First-principles data

We ran DFT-r2SCAN on Be migration by the vacancy mechanism in Al [Fm-3m] (on Al's site, paired with a vacancy of Al) and found that its magnetic moment of Be in the lowest-energy state is 0 μB, its ΔV_rel (ground state) is -10.5 Å³ and its shortest Be–Al interatomic distance in the most stable configuration is 2.75 Å. We ran DFT-r2SCAN on Be interstitial in a-Pd80Si20 (relaxed from the largest voids, site-averaged) (remark: a learned potential made the glass) and found that its Be magnetic moment at the saddle point of the easiest hop is 0 μB and its dNN(Be) at the saddle point of the lowest-barrier hop is 2.13 Å.